{"compound": "amorphous InGaO_x (In/Ga = 2/1)", "system": "O atom (bonded to 4 In; 3.03 Å from the defect) at an O vacancy with one H 4.3 Å away (charge -1; as H on metal; the missing O was bonded to 2 In and 1 Ga; the metals nearest to the vacant site are In at 1.8 Å, In at 2.0 Å, In at 2.2 Å, In at 2.3 Å and In at 3.8 Å)", "method": "HSE06 on r2SCAN geometries", "remark": "such values missed their lab check; a learned potential made the glass; it may ionize in a larger cell; metals trap two of the electrons, and in HSE06 such forms are almost never as stable as charge +1", "quadrupole coupling C_Q of ¹⁷O [MHz]": 1.85}
{"compound": "amorphous GaZnO_x (Ga/Zn = 2/1)", "system": "O atom (bonded to 2 Ga and 1 Zn; 2.88 Å from the defect) at interstitial H (charge -1; as a hydroxyl; nearest metals Ga at 2.5 Å, Ga at 2.7 Å, Ga at 3.1 Å, Ga at 3.3 Å and Ga at 3.3 Å)", "method": "LAK on r2SCAN geometries", "remark": "such values missed their lab check; a learned potential made the glass; metals trap two of the electrons; includes a lasting rearrangement of the glass", "quadrupole coupling C_Q of ¹⁷O [MHz]": 4.47}
{"compound": "amorphous indium gallium zinc oxide with an atomic ratio of In:Ga:Zn = 2:1:3", "system": "O atom (of a hydroxyl; neighbours Zn at 2.12 Å (which has 4 O), In at 2.24 Å (6 O), In at 2.26 Å (5 O); H at 1.006 Å; 1.01 Å from the defect) at interstitial H (charge -1; as a hydroxyl; nearest metals Zn at 2.6 Å, Zn at 2.6 Å, In at 2.6 Å, In at 2.8 Å and In at 2.8 Å)", "method": "HSE06 on r2SCAN geometries", "remark": "such values missed their lab check; a learned potential made the glass; it may ionize in a larger cell; metals trap two of the electrons, and in HSE06 such forms are almost never as stable as charge +1; includes a lasting rearrangement of the glass", "quadrupole coupling C_Q of ¹⁷O [MHz]": -3.81, "field-gradient asymmetry η": 0.78}